the sodium plutonium bromide NaPuBr₆ [No. 148] was studied in r2SCAN+U, where its Pu spin moment magnitude (with SOC) equals 3.46 μ_B. The 121Sb Mössbauer spectrum of Ca3SbAs [Pmmn] was studied in r2SCAN+rVV10, where its δIS (Sb, rel. to InSb) equals 1.29 mm/s, its electric quadrupole interaction parameter eQV_zz for antimony equals 4.15 mm/s, its EFG Vzz (Sb) equals -9.46 ×10²¹ V/m² and its EFG asymmetry parameter η at the Sb site equals 0.36. Within r²SCAN, the radium lead thorium oxide Ra₂PbThO₆ [No. 148] is found to have an average partial charge on radium by Bader partitioning of 1.62 e, an average partial charge on lead by Bader partitioning of 2.10 e, an average partial charge on thorium by Bader partitioning of 2.67 e and an average partial charge on oxygen by Bader partitioning of -1.33 e. intermetallic ZrIrIn [No. 62] was studied in r²SCAN, where its EFG Vzz (Zr) equals 4.67 ×10²¹ V/m², its EFG asymmetry parameter η at the Zr site equals 0.42, its magnitude of CQ(Zr) equals 19.9 MHz, its highest zero-field quadrupole resonance frequency of the Zr nuclei equals 5.78 MHz, its EFG Vzz (In) equals -9.06 ×10²¹ V/m² and its EFG asymmetry parameter η at the In site equals 0.96. Within r²SCAN, Hf5Co2Au [I4/mcm] is found to have a Hf 5d electron count per atom (filled states) of 3.1, an occupied Hf 5d band centre relative to EF of -2.17 eV, a Co 3d electron count per atom (filled states) of 7.9, an occupied Co 3d band centre relative to EF of -2.11 eV, an Au 5d electron count per atom (filled states) of 9.4 and an occupied Au 5d band centre relative to EF of -5.75 eV. the rubidium yttrium copper fluoride Rb₂YCu₃F₁₂ [No. 5] was studied in r²SCAN, where its hull distance equals 58 meV per atom, its E_coh per atom equals 4.20 eV/atom and its mass per unit volume equals 4.02 g/cc. the strontium osmium oxide Sr₂OsO₅ [No. 62] was studied in r²SCAN, where its magnetic moment per atom equals 0.00 μB/atom. Within r²SCAN, the strontium silver molybdenum oxide Sr₂AgMoO₆ [No. 14] is found to have a me* of 0.98 m_e. Within r2SCAN+U+rVV10, the potassium cadmium iron chloride K₂CdFeCl₆ [No. 2] is found to have a ΔEf of -1.68 eV/atom. Within r²SCAN, the strontium tantalum ruthenium arsenide SrTaRuAs₂ [No. 119] is found to have a real permittivity ε′ at 633 nm of 6.3 and a dielectric loss factor ε″ at 633 nm wavelength of 10. the platinum boride Pt₂B [No. 58] was studied in r²SCAN, where its volume-normalized absorption cross section of a small nanosphere in water (400–700 nm) equals 13 μm²/μm³ and its volume-normalized absorption cross section of a small nanosphere in water (700–1350 nm) equals 7.4 μm²/μm³. KPrSiSe4 [P21] was studied in r2SCAN+rVV10, where its mean atomic volume equals 28.5 A^3/atom.